Calculated properties

* orthorhombic magnesium metaborate in Pbcn: HSE06 with spin-orbit coupling theoretical band gap 7.10 eV
* Ta2MoB2 in P4/mbm: DFT-r2SCAN theoretical band gap 0.00 eV
* Li3Ir in Fm-3m: DFT-r2SCAN theoretical band gap 0.00 eV
* tetragonal La₂PbS₄ in I4̄2d: DFT-HSE06 theoretical band gap 2.79 eV
* tetragonal CdGeIn₂P₄ in I4̄2m: DFT-HSE06 theoretical band gap 1.58 eV
* LaScS3 in Pnma: DFT-HSE06 theoretical band gap 2.79 eV
* Zn3In2O6 in P1: DD-r2SCANH with spin-orbit coupling theoretical band gap 3.23 eV [measured: Zn3In2O6 (lamellar, wurtzite-type ZnO slabs interspersed with InO3 lamella, R-3m): band gap 2.6 eV]
* CaIr2O6 in P-31m: DFT-HSE06 theoretical band gap 1.46 eV
* tetragonal Be₃Co in I4/mmm: DFT-r2SCAN theoretical band gap 0.00 eV
* tetragonal Cu₂Ga₇Ru in P4/mnc: DFT-r2SCAN theoretical band gap 0.00 eV
* monoclinic Ag₂KSrTe₄ in Cc: DFT-HSE06 theoretical band gap 0.10 eV
* monoclinic LiLuO₈W₂ in P2/c: DFT-HSE06 theoretical band gap 5.08 eV